Q: What does DFT (r2SCAN) give for Al-site Hf adjacent to Al-site Zn in corundum (alumina) (q = 0) (remark: such values missed their lab check, which had only other elements)?
A: The initial-state Al 2p binding-energy shift from the perfect crystal (mean over 3 atoms 2.8 Å from the defect's centre) is -0.08 eV and the initial-state Al 2p binding-energy shift from the perfect crystal (mean over 2 atoms 3.0 Å from the defect's centre) is 0.03 eV.